Relaxed structures from a DFT study of Mg at the coincidence interface of W(001) with TiN(001)

They can include metastable forms and reference structures, such as a clean host or a free molecule. Learned potentials proposed many of the starting structures, and made any amorphous part.

A slab (MgN36Ti36W71), relaxed in r2SCAN with the first 26 atoms held:
144
Lattice="6.3378 6.3378 0 -6.3378 6.3378 0 0 0 34.14" pbc="T T F"
N 4.22 8.4 12.74
Ti -2.116 4.141 12.835
Ti 2.026 4.206 12.84
N -2.119 6.201 12.781
Ti 0.068 2.067 12.921
N -0.037 4.132 12.942
Ti -4.272 6.193 12.874
Ti 0.036 6.19 12.873
Ti 2.041 8.398 12.907
Ti 0.068 10.536 12.866
Ti 4.22 6.175 13.001
N 2.133 6.314 12.973
N 6.306 6.317 12.971
N -4.193 8.297 13.003
N -0.04 8.288 12.989
Ti -2.117 8.389 13.007
N 2.137 10.468 12.963
N -2.12 10.441 13.229
W -0.519 0.673 15.1
W -3.765 3.986 15.102
W -0.496 3.985 15.098
W 2.596 7.008 15.104
W -3.68 7.329 15.145
W -0.574 7.338 15.132
W 2.849 3.907 15.223
W -0.785 10.265 15.238
Mg 2.069 8.353 4.316
N -0.005 2.019 6.506
N -2.107 4.141 6.513
N 2.115 4.127 6.536
N -4.228 6.247 6.513
N -0.019 6.237 6.525
N 4.231 6.233 6.518
N -2.119 8.356 6.512
N 2.111 8.355 6.496
Ti 2.117 6.21 6.65
Ti -0.043 8.359 6.648
Ti 4.253 8.355 6.619
N -0.024 10.477 6.551
Ti 2.107 10.501 6.639
Ti -0.01 4.134 6.669
Ti -2.113 6.239 6.654
Ti -4.227 8.354 6.679
Ti -2.112 10.473 6.691
Ti -0.014 12.577 6.681
N -2.117 6.245 8.646
Ti 2.103 8.356 8.619
N 4.223 8.355 8.633
Ti 0.003 2.017 8.667
Ti -2.126 4.125 8.658
N -0.007 4.131 8.658
Ti 2.105 4.135 8.714
Ti -4.239 6.241 8.679
N 2.113 6.245 8.672
Ti 4.214 6.247 8.664
Ti 0.012 6.25 8.677
N -4.227 8.359 8.684
Ti -2.12 8.358 8.668
N -0.008 8.359 8.675
N -2.116 10.47 8.701
Ti 0.005 10.465 8.715
N 2.107 10.468 8.651
N -0.01 12.582 8.686
Ti -0.018 4.12 10.748
N 0.005 2.023 10.804
N -2.119 4.133 10.769
N 2.115 4.133 10.807
N -4.233 6.243 10.793
N -0.003 6.245 10.792
N 4.22 6.229 10.837
Ti -2.116 6.288 10.803
Ti 2.135 6.281 10.801
Ti -4.197 8.347 10.817
Ti -0.036 8.347 10.822
Ti 4.219 8.325 10.817
N -2.115 8.373 10.845
N 2.095 8.361 10.8
Ti -2.115 10.458 10.845
N -0.013 10.47 10.821
Ti 2.115 10.456 10.761
Ti -0.035 12.614 10.801
W -2.131 2.384 16.594
W 1.018 2.393 16.637
W -5.288 5.551 16.623
W -2.129 5.562 16.6
W 1.024 5.55 16.621
W 1.055 8.733 16.638
W 4.202 5.589 16.712
W -2.131 8.703 16.778
W -3.708 3.973 18.247
W -0.559 3.972 18.247
W -0.544 0.812 18.257
W 2.605 3.977 18.278
W -3.726 7.124 18.267
W -0.538 7.125 18.261
W 2.615 7.151 18.261
W -0.535 10.315 18.284
W -2.134 2.39 19.811
W 1.029 2.384 19.831
W -2.134 5.548 19.819
W -5.3 5.554 19.831
W 1.034 5.556 19.833
W 4.205 5.562 19.848
W 1.041 8.724 19.832
W -2.133 8.722 19.865
W -0.551 0.801 21.415
W -3.718 3.967 21.414
W -0.55 3.969 21.421
W 2.619 3.968 21.418
W -3.718 7.138 21.419
W -0.549 7.136 21.412
W 2.619 7.14 21.426
W -0.548 10.308 21.423
W -2.132 2.385 22.988
W 1.029 2.387 22.999
W -2.13 5.547 22.997
W 1.029 5.547 23.007
W -5.302 5.554 23
W 4.199 5.552 23.008
W -2.136 8.719 23.013
W 1.035 8.717 23.002
W -0.555 0.81 24.573
W -3.708 3.962 24.572
W -0.544 3.973 24.613
W 2.597 3.955 24.556
W -0.561 7.113 24.555
W 2.617 7.134 24.598
W -3.7 7.152 24.574
W -0.55 10.303 24.571
W -2.115 2.403 26.148
W -5.274 5.581 26.146
W 1.051 2.384 26.198
W 1.026 5.542 26.218
W 4.169 5.511 26.169
W -2.131 5.567 26.198
W -2.135 8.72 26.214
W 0.994 8.686 26.168
W 2.608 3.937 27.572
W 5.626 6.946 27.63
W -0.575 7.125 27.571
W -3.698 7.154 27.584
W 2.81 7.329 27.645
W 2.429 10.146 27.629
W -0.343 10.51 27.64

A slab (MgN36Ti36W71), relaxed in r2SCAN with the first 26 atoms held:
144
Lattice="6.3378 6.3378 0 -6.3378 6.3378 0 0 0 34.14" pbc="T T F"
N 4.22 8.4 12.74
Ti -2.116 4.141 12.835
Ti 2.026 4.206 12.84
N -2.119 6.201 12.781
Ti 0.068 2.067 12.921
N -0.037 4.132 12.942
Ti -4.272 6.193 12.874
Ti 0.036 6.19 12.873
Ti 2.041 8.398 12.907
Ti 0.068 10.536 12.866
Ti 4.22 6.175 13.001
N 2.133 6.314 12.973
N 6.306 6.317 12.971
N -4.193 8.297 13.003
N -0.04 8.288 12.989
Ti -2.117 8.389 13.007
N 2.137 10.468 12.963
N -2.12 10.441 13.229
W -0.519 0.673 15.1
W -3.765 3.986 15.102
W -0.496 3.985 15.098
W 2.596 7.008 15.104
W -3.68 7.329 15.145
W -0.574 7.338 15.132
W 2.849 3.907 15.223
W -0.785 10.265 15.238
Mg 4.22 6.188 4.324
N 0.005 2.028 6.517
N -2.118 4.13 6.501
N -4.227 6.246 6.513
N -0.008 6.247 6.511
N 4.221 6.246 6.497
N -2.118 8.354 6.512
N 2.098 8.366 6.519
N 2.104 4.116 6.55
Ti 2.079 6.244 6.648
Ti 4.22 8.389 6.619
N -0.001 10.454 6.551
Ti 0.024 12.582 6.649
Ti 0 4.124 6.67
Ti -2.118 6.243 6.652
Ti -4.232 8.359 6.681
Ti -0.003 8.359 6.681
Ti -2.118 10.432 6.651
Ti 2.103 10.463 6.672
N -2.118 6.245 8.644
Ti 4.22 6.241 8.611
N 4.22 8.356 8.633
Ti -0.006 2.01 8.668
Ti -2.119 4.135 8.659
N -0.003 4.128 8.659
Ti 2.116 4.144 8.715
Ti -4.236 6.238 8.679
Ti 0.001 6.239 8.677
N 2.113 6.246 8.671
Ti 2.108 8.35 8.671
N -4.228 8.359 8.687
Ti -2.118 8.357 8.669
N -0.008 8.359 8.686
N -2.117 10.469 8.689
Ti -0.013 10.48 8.716
N 2.106 10.466 8.662
N -0.01 12.582 8.674
Ti -0.019 4.12 10.747
N 0.007 2.022 10.806
N -2.119 4.13 10.768
N 2.114 4.132 10.809
N -4.235 6.245 10.793
N -0.001 6.246 10.79
N 4.22 6.227 10.832
Ti -2.118 6.289 10.801
Ti 2.141 6.275 10.803
Ti -4.197 8.348 10.82
Ti -0.042 8.347 10.816
Ti 4.224 8.32 10.819
N -2.118 8.376 10.846
N 2.096 8.36 10.806
N -0.012 10.469 10.821
Ti 2.117 10.459 10.756
Ti -0.038 12.613 10.807
Ti -2.116 10.465 10.857
W -2.131 2.386 16.594
W 1.019 2.395 16.637
W -5.287 5.553 16.624
W -2.129 5.565 16.6
W 1.024 5.552 16.621
W 1.055 8.735 16.638
W 4.203 5.591 16.711
W -2.131 8.706 16.778
W -3.707 3.976 18.247
W -0.558 3.976 18.248
W -0.543 0.816 18.257
W 2.607 3.981 18.278
W -3.725 7.128 18.267
W -0.537 7.129 18.261
W 2.616 7.155 18.261
W -0.534 10.319 18.284
W -2.133 2.395 19.812
W 1.03 2.389 19.831
W -5.298 5.559 19.831
W -2.133 5.553 19.82
W 1.035 5.561 19.833
W 4.207 5.567 19.847
W 1.043 8.729 19.832
W -2.131 8.727 19.865
W -0.549 0.807 21.415
W -3.717 3.973 21.414
W -0.548 3.975 21.422
W 2.621 3.975 21.418
W -3.716 7.144 21.42
W -0.547 7.142 21.412
W 2.621 7.146 21.426
W -0.547 10.314 21.423
W -2.13 2.392 22.988
W 1.031 2.394 22.999
W -5.299 5.561 23
W -2.128 5.554 22.997
W 1.031 5.555 23.007
W 4.202 5.56 23.008
W -2.134 8.726 23.013
W 1.037 8.724 23.002
W -0.553 0.817 24.573
W -3.705 3.969 24.572
W -0.542 3.981 24.613
W 2.6 3.963 24.556
W -0.559 7.121 24.555
W 2.619 7.142 24.598
W -3.698 7.16 24.574
W -0.548 10.311 24.571
W -2.112 2.411 26.148
W -5.271 5.59 26.146
W 1.053 2.393 26.198
W 4.171 5.519 26.169
W -2.129 5.575 26.198
W 1.028 5.55 26.218
W -2.132 8.728 26.214
W 0.996 8.694 26.168
W 2.61 3.945 27.572
W 5.629 6.954 27.63
W -0.572 7.133 27.571
W -3.696 7.163 27.584
W 2.811 7.338 27.645
W 2.432 10.153 27.629
W -0.341 10.519 27.64

A slab (MgN36Ti36W70), relaxed in r2SCAN with the first 26 atoms held:
143
Lattice="6.3378 6.3378 0 -6.3378 6.3378 0 0 0 34.14" pbc="T T F"
N 4.22 8.4 12.74
Ti -2.116 4.141 12.835
Ti 2.026 4.206 12.84
N -2.119 6.201 12.781
Ti 0.068 2.067 12.921
N -0.037 4.132 12.942
Ti -4.272 6.193 12.874
Ti 0.036 6.19 12.873
Ti 2.041 8.398 12.907
Ti 0.068 10.536 12.866
Ti 4.22 6.175 13.001
N 2.133 6.314 12.973
N 6.306 6.317 12.971
N -4.193 8.297 13.003
N -0.04 8.288 12.989
Ti -2.117 8.389 13.007
N 2.137 10.468 12.963
N -2.12 10.441 13.229
W -0.519 0.673 15.1
W -3.765 3.986 15.102
W -0.496 3.985 15.098
W 2.596 7.008 15.104
W -3.68 7.329 15.145
W -0.574 7.338 15.132
W 2.849 3.907 15.223
W -0.785 10.265 15.238
N -0.006 2.02 6.5
N -2.118 4.131 6.495
N 2.115 4.13 6.529
N -4.228 6.248 6.506
N -0.008 6.249 6.504
N 4.22 6.245 6.501
N -2.118 8.357 6.508
N 2.109 8.358 6.502
N -0.012 10.468 6.53
Ti 4.22 8.357 6.645
Ti -0.005 4.131 6.667
Ti -2.119 6.245 6.653
Ti 2.112 6.245 6.678
Ti -4.227 8.357 6.68
Ti -0.009 8.357 6.681
Ti -2.117 10.471 6.691
Ti 2.108 10.47 6.669
Ti -0.009 12.584 6.679
N -2.118 6.247 8.645
N 4.22 8.356 8.639
Ti 0.002 2.019 8.665
Ti -2.118 4.134 8.657
N -0.006 4.13 8.655
Ti 2.105 4.137 8.713
Ti -4.238 6.242 8.677
Ti 0.003 6.242 8.675
N 2.113 6.248 8.68
Ti 4.221 6.243 8.66
N -4.227 8.36 8.685
Ti -2.118 8.359 8.668
N -0.009 8.36 8.685
Ti 2.1 8.357 8.668
N -2.117 10.471 8.699
Ti -0.002 10.474 8.714
N 2.108 10.469 8.659
N -0.01 12.585 8.683
Ti -0.018 4.121 10.747
N 0.007 2.024 10.804
N -2.119 4.133 10.768
N 2.114 4.133 10.808
N -4.233 6.246 10.794
N -0.003 6.246 10.791
N 4.22 6.23 10.835
Ti -2.118 6.289 10.802
Ti 2.136 6.277 10.796
Ti -4.197 8.348 10.82
Ti -0.041 8.347 10.816
Ti 4.224 8.325 10.817
N -2.118 8.374 10.848
N 2.097 8.361 10.803
Ti -2.115 10.46 10.845
N -0.012 10.47 10.82
Ti 2.116 10.46 10.756
Ti -0.034 12.615 10.801
W -2.131 2.386 16.596
W 1.019 2.396 16.637
W -5.287 5.554 16.624
W -2.129 5.566 16.6
W 1.024 5.553 16.62
W 1.055 8.736 16.638
W 4.203 5.591 16.712
W -2.13 8.706 16.777
W -3.705 3.978 18.245
W -0.557 3.977 18.247
W -0.543 0.818 18.256
W 2.607 3.982 18.278
W -3.724 7.129 18.269
W -0.536 7.13 18.262
W 2.618 7.156 18.262
W -0.533 10.32 18.286
W -2.131 2.397 19.814
W 1.031 2.392 19.833
W -5.297 5.562 19.833
W -2.131 5.555 19.82
W 1.036 5.562 19.832
W 4.207 5.57 19.848
W 1.044 8.73 19.832
W -2.131 8.727 19.864
W -0.546 0.81 21.412
W -3.714 3.977 21.411
W -0.546 3.978 21.417
W 2.622 3.977 21.418
W -3.717 7.144 21.426
W -0.545 7.145 21.413
W 2.624 7.149 21.427
W -0.546 10.315 21.434
W -2.127 2.397 22.995
W 1.038 2.394 23.001
W -5.303 5.558 23.002
W -2.129 5.561 22.999
W 1.037 5.561 23.002
W 4.207 5.559 23.006
W -2.13 8.732 23.014
W 1.036 8.731 23.001
W -0.542 0.809 24.56
W -3.714 3.982 24.56
W -0.533 3.99 24.594
W 2.614 3.974 24.557
W -3.714 7.146 24.588
W -0.549 7.137 24.556
W 2.629 7.153 24.594
W -0.552 10.31 24.598
W -2.098 2.426 26.162
W 1.034 2.402 26.203
W -5.302 5.558 26.191
W -2.12 5.557 26.203
W 1.037 5.559 26.201
W 4.195 5.55 26.181
W -2.135 8.728 26.196
W 1.027 8.721 26.177
W 2.625 3.973 27.548
W -3.722 7.137 27.549
W -0.545 7.147 27.545
W -0.611 0.75 27.554
W -3.772 3.912 27.557
W 2.764 7.299 27.594
Mg -0.547 10.313 28.103
